two-atom system of uncharged Ti and As in free space, lowest-energy state found, zero impact parameter, as a function of c.m. collision energy by scalar-relativistic r2SCAN (remark: not checked against measurements) => minimum interatomic separation R_min in a collision at 300 eV 0.770 Å, minimum interatomic separation R_min in a collision at 1000 eV 0.535 Å, minimum interatomic separation R_min in a collision at 3000 eV 0.3734 Å
an isolated pair of neutral H and Ca atoms, lowest electronic state found, head-on collision, by centre-of-mass energy by scalar-relativistic PBE0 (remark: not checked against measurements) => minimum interatomic separation R_min in a collision at 1 eV 1.313 Å, minimum interatomic separation R_min in a collision at 3 eV 1.182 Å, minimum interatomic separation R_min in a collision at 10 eV 0.933 Å, minimum interatomic separation R_min in a collision at 30 eV 0.673 Å, minimum interatomic separation R_min in a collision at 100 eV 0.4436 Å, minimum interatomic separation R_min in a collision at 300 eV 0.2721 Å
two-atom system of uncharged Si and Re in free space, lowest-energy state found, zero impact parameter, as a function of c.m. collision energy by scalar-relativistic ωB97M-V (remark: not checked against measurements) => minimum interatomic separation R_min in a collision at 300 eV 0.799 Å, minimum interatomic separation R_min in a collision at 1000 eV 0.565 Å, minimum interatomic separation R_min in a collision at 3000 eV 0.3956 Å
two-atom system of uncharged Ge and Hf in free space, lowest-energy state found, zero impact parameter, as a function of c.m. collision energy by scalar-relativistic CCSD(T) (remark: not checked against measurements; lacks spin-orbit coupling, which matters here) => minimum interatomic separation R_min in a collision at 30 eV 1.391 Å, minimum interatomic separation R_min in a collision at 100 eV 1.124 Å
an isolated pair of neutral Co and Kr atoms, lowest electronic state found, head-on collision, by centre-of-mass energy by scalar-relativistic MP2 (remark: not checked against measurements) => minimum interatomic separation R_min in a collision at 30 eV 1.274 Å, minimum interatomic separation R_min in a collision at 100 eV 1.012 Å, minimum interatomic separation R_min in a collision at 300 eV 0.799 Å, minimum interatomic separation R_min in a collision at 1000 eV 0.577 Å, minimum interatomic separation R_min in a collision at 3000 eV 0.4001 Å
an isolated pair of neutral H and Hg atoms, lowest electronic state found, head-on collision, by centre-of-mass energy by scalar-relativistic MP2 (remark: not checked against measurements) => minimum interatomic separation R_min in a collision at 1000 eV 0.2277 Å, minimum interatomic separation R_min in a collision at 3000 eV 0.1327 Å
two-atom system of uncharged Cl and K in free space, lowest-energy state found, zero impact parameter, as a function of c.m. collision energy by scalar-relativistic PBE0 (remark: not checked against measurements) => minimum interatomic separation R_min in a collision at 1000 eV 0.4531 Å, minimum interatomic separation R_min in a collision at 3000 eV 0.2925 Å
two-atom system of uncharged Se and Ta in free space, lowest-energy state found, zero impact parameter, as a function of c.m. collision energy by scalar-relativistic Hartree-Fock (remark: not checked against measurements; lacks spin-orbit coupling, which matters here) => minimum interatomic separation R_min in a collision at 1 eV 1.876 Å, minimum interatomic separation R_min in a collision at 3 eV 1.808 Å, minimum interatomic separation R_min in a collision at 10 eV 1.652 Å, minimum interatomic separation R_min in a collision at 30 eV 1.439 Å, minimum interatomic separation R_min in a collision at 100 eV 1.158 Å, minimum interatomic separation R_min in a collision at 300 eV 0.908 Å
two-atom system of uncharged Cd and Bi in free space, lowest-energy state found, zero impact parameter, as a function of c.m. collision energy by scalar-relativistic CCSD(T) (remark: not checked against measurements) => minimum interatomic separation R_min in a collision at 300 eV 1.036 Å
two-atom system of uncharged P and Au in free space, lowest-energy state found, zero impact parameter, as a function of c.m. collision energy by scalar-relativistic MP2 (remark: not checked against measurements) => minimum interatomic separation R_min in a collision at 1000 eV 0.588 Å
an isolated pair of neutral Te and Pt atoms, lowest electronic state found, head-on collision, by centre-of-mass energy by scalar-relativistic Hartree-Fock (remark: not checked against measurements) => minimum interatomic separation R_min in a collision at 300 eV 1.024 Å, minimum interatomic separation R_min in a collision at 1000 eV 0.767 Å, minimum interatomic separation R_min in a collision at 3000 eV 0.564 Å
two-atom system of uncharged Rb and Te in free space, lowest-energy state found, zero impact parameter, as a function of c.m. collision energy by scalar-relativistic Hartree-Fock (remark: not checked against measurements) => minimum interatomic separation R_min in a collision at 1 eV 2.443 Å, minimum interatomic separation R_min in a collision at 3 eV 2.266 Å, minimum interatomic separation R_min in a collision at 10 eV 1.944 Å, minimum interatomic separation R_min in a collision at 30 eV 1.598 Å, minimum interatomic separation R_min in a collision at 100 eV 1.250 Å, minimum interatomic separation R_min in a collision at 300 eV 0.955 Å
an isolated pair of neutral He and Hg atoms, lowest electronic state found, head-on collision, by centre-of-mass energy by scalar-relativistic LDA (remark: not checked against measurements) => minimum interatomic separation R_min in a collision at 1 eV 1.887 Å, minimum interatomic separation R_min in a collision at 3 eV 1.563 Å, minimum interatomic separation R_min in a collision at 10 eV 1.225 Å, minimum interatomic separation R_min in a collision at 30 eV 0.953 Å, minimum interatomic separation R_min in a collision at 100 eV 0.687 Å, minimum interatomic separation R_min in a collision at 300 eV 0.4859 Å
an isolated pair of neutral As and Sn atoms, lowest electronic state found, head-on collision, by centre-of-mass energy by scalar-relativistic PBE0 (remark: not checked against measurements) => minimum interatomic separation R_min in a collision at 1000 eV 0.655 Å, minimum interatomic separation R_min in a collision at 3000 eV 0.4661 Å
two-atom system of uncharged As and Nb in free space, lowest-energy state found, zero impact parameter, as a function of c.m. collision energy by scalar-relativistic PBE0 (remark: not checked against measurements) => minimum interatomic separation R_min in a collision at 1 eV 1.807 Å, minimum interatomic separation R_min in a collision at 3 eV 1.738 Å, minimum interatomic separation R_min in a collision at 10 eV 1.592 Å, minimum interatomic separation R_min in a collision at 30 eV 1.380 Å, minimum interatomic separation R_min in a collision at 100 eV 1.109 Å, minimum interatomic separation R_min in a collision at 300 eV 0.855 Å
two-atom system of uncharged Te and Bi in free space, lowest-energy state found, zero impact parameter, as a function of c.m. collision energy by scalar-relativistic PBE0 (remark: not checked against measurements; lacks spin-orbit coupling, which matters here) => minimum interatomic separation R_min in a collision at 1 eV 2.114 Å, minimum interatomic separation R_min in a collision at 3 eV 2.030 Å, minimum interatomic separation R_min in a collision at 10 eV 1.852 Å, minimum interatomic separation R_min in a collision at 30 eV 1.614 Å, minimum interatomic separation R_min in a collision at 100 eV 1.316 Å
two-atom system of uncharged Mg and P in free space, lowest-energy state found, zero impact parameter, as a function of c.m. collision energy by scalar-relativistic PBE0 (remark: not checked against measurements) => minimum interatomic separation R_min in a collision at 1 eV 1.884 Å, minimum interatomic separation R_min in a collision at 3 eV 1.727 Å, minimum interatomic separation R_min in a collision at 10 eV 1.464 Å, minimum interatomic separation R_min in a collision at 30 eV 1.134 Å, minimum interatomic separation R_min in a collision at 100 eV 0.816 Å, minimum interatomic separation R_min in a collision at 300 eV 0.597 Å
two-atom system of uncharged Sc and W in free space, lowest-energy state found, zero impact parameter, as a function of c.m. collision energy by scalar-relativistic r2SCAN (remark: not checked against measurements) => minimum interatomic separation R_min in a collision at 300 eV 0.839 Å, minimum interatomic separation R_min in a collision at 1000 eV 0.617 Å, minimum interatomic separation R_min in a collision at 3000 eV 0.4401 Å
an isolated pair of neutral Mn and Zn atoms, lowest electronic state found, head-on collision, by centre-of-mass energy by scalar-relativistic r2SCAN (remark: not checked against measurements) => minimum interatomic separation R_min in a collision at 1000 eV 0.527 Å, minimum interatomic separation R_min in a collision at 3000 eV 0.374 Å
an isolated pair of neutral Zr and Mo atoms, lowest electronic state found, head-on collision, by centre-of-mass energy by scalar-relativistic ωB97M-V (remark: not checked against measurements) => minimum interatomic separation R_min in a collision at 1 eV 1.706 Å, minimum interatomic separation R_min in a collision at 3 eV 1.640 Å, minimum interatomic separation R_min in a collision at 10 eV 1.510 Å, minimum interatomic separation R_min in a collision at 30 eV 1.343 Å, minimum interatomic separation R_min in a collision at 100 eV 1.119 Å, minimum interatomic separation R_min in a collision at 300 eV 0.904 Å
two-atom system of uncharged Br and Nb in free space, lowest-energy state found, zero impact parameter, as a function of c.m. collision energy by scalar-relativistic LDA (remark: not checked against measurements) => minimum interatomic separation R_min in a collision at 1000 eV 0.628 Å, minimum interatomic separation R_min in a collision at 3000 eV 0.4522 Å
two-atom system of uncharged He and Kr in free space, lowest-energy state found, zero impact parameter, as a function of c.m. collision energy by scalar-relativistic CCSD(T) (remark: the same calculation in r2SCAN missed its lab check on noble gases' repulsion below 80 eV) => minimum interatomic separation R_min in a collision at 3000 eV 0.1377 Å
an isolated pair of neutral Se and Ir atoms, lowest electronic state found, head-on collision, by centre-of-mass energy by scalar-relativistic MP2 (remark: not checked against measurements; lacks spin-orbit coupling, which matters here) => minimum interatomic separation R_min in a collision at 1 eV 1.718 Å, minimum interatomic separation R_min in a collision at 3 eV 1.667 Å, minimum interatomic separation R_min in a collision at 10 eV 1.549 Å, minimum interatomic separation R_min in a collision at 30 eV 1.381 Å, minimum interatomic separation R_min in a collision at 100 eV 1.150 Å
two-atom system of uncharged Fe and Hg in free space, lowest-energy state found, zero impact parameter, as a function of c.m. collision energy by scalar-relativistic r2SCAN (remark: not checked against measurements) => minimum interatomic separation R_min in a collision at 1000 eV 0.655 Å, minimum interatomic separation R_min in a collision at 3000 eV 0.4768 Å
two-atom system of uncharged V and Sb in free space, lowest-energy state found, zero impact parameter, as a function of c.m. collision energy by scalar-relativistic ωB97M-V (remark: not checked against measurements) => minimum interatomic separation R_min in a collision at 1000 eV 0.611 Å, minimum interatomic separation R_min in a collision at 3000 eV 0.4279 Å
two-atom system of uncharged Mn and Au in free space, lowest-energy state found, zero impact parameter, as a function of c.m. collision energy by scalar-relativistic ωB97M-V (remark: not checked against measurements) => minimum interatomic separation R_min in a collision at 1 eV 1.943 Å, minimum interatomic separation R_min in a collision at 3 eV 1.831 Å, minimum interatomic separation R_min in a collision at 10 eV 1.630 Å, minimum interatomic separation R_min in a collision at 30 eV 1.387 Å, minimum interatomic separation R_min in a collision at 100 eV 1.100 Å, minimum interatomic separation R_min in a collision at 300 eV 0.869 Å
two-atom system of uncharged N and Ar in free space, lowest-energy state found, zero impact parameter, as a function of c.m. collision energy by scalar-relativistic MP2 (remark: not checked against measurements) => minimum interatomic separation R_min in a collision at 1 eV 2.163 Å, minimum interatomic separation R_min in a collision at 3 eV 1.839 Å, minimum interatomic separation R_min in a collision at 10 eV 1.215 Å, minimum interatomic separation R_min in a collision at 30 eV 0.974 Å, minimum interatomic separation R_min in a collision at 100 eV 0.748 Å, minimum interatomic separation R_min in a collision at 300 eV 0.536 Å
two-atom system of uncharged Al and Y in free space, lowest-energy state found, zero impact parameter, as a function of c.m. collision energy by scalar-relativistic LDA (remark: not checked against measurements) => minimum interatomic separation R_min in a collision at 1 eV 1.999 Å, minimum interatomic separation R_min in a collision at 3 eV 1.837 Å, minimum interatomic separation R_min in a collision at 10 eV 1.573 Å, minimum interatomic separation R_min in a collision at 30 eV 1.311 Å, minimum interatomic separation R_min in a collision at 100 eV 1.012 Å, minimum interatomic separation R_min in a collision at 300 eV 0.732 Å
two-atom system of uncharged H and Pt in free space, lowest-energy state found, zero impact parameter, as a function of c.m. collision energy by scalar-relativistic Hartree-Fock (remark: not checked against measurements; lacks spin-orbit coupling, which matters here) => minimum interatomic separation R_min in a collision at 1 eV 1.150 Å, minimum interatomic separation R_min in a collision at 3 eV 1.074 Å, minimum interatomic separation R_min in a collision at 10 eV 0.928 Å, minimum interatomic separation R_min in a collision at 30 eV 0.750 Å, minimum interatomic separation R_min in a collision at 100 eV 0.546 Å
two-atom system of uncharged K and Kr in free space, lowest-energy state found, zero impact parameter, as a function of c.m. collision energy by scalar-relativistic CCSD(T) (remark: not checked against measurements) => minimum interatomic separation R_min in a collision at 1 eV 2.523 Å, minimum interatomic separation R_min in a collision at 3 eV 2.198 Å, minimum interatomic separation R_min in a collision at 10 eV 1.832 Å, minimum interatomic separation R_min in a collision at 30 eV 1.478 Å, minimum interatomic separation R_min in a collision at 100 eV 1.094 Å, minimum interatomic separation R_min in a collision at 300 eV 0.805 Å
two-atom system of uncharged Ba and Os in free space, lowest-energy state found, zero impact parameter, as a function of c.m. collision energy by scalar-relativistic ωB97M-V (remark: not checked against measurements; lacks spin-orbit coupling, which matters here) => minimum interatomic separation R_min in a collision at 1 eV 1.946 Å, minimum interatomic separation R_min in a collision at 3 eV 1.857 Å, minimum interatomic separation R_min in a collision at 10 eV 1.694 Å, minimum interatomic separation R_min in a collision at 30 eV 1.500 Å, minimum interatomic separation R_min in a collision at 100 eV 1.253 Å
an isolated pair of neutral Si and Mn atoms, lowest electronic state found, head-on collision, by centre-of-mass energy by scalar-relativistic MP2 (remark: not checked against measurements; less sure, as one determinant describes the pair poorly) => minimum interatomic separation R_min in a collision at 10 eV 1.387 Å, minimum interatomic separation R_min in a collision at 30 eV 1.145 Å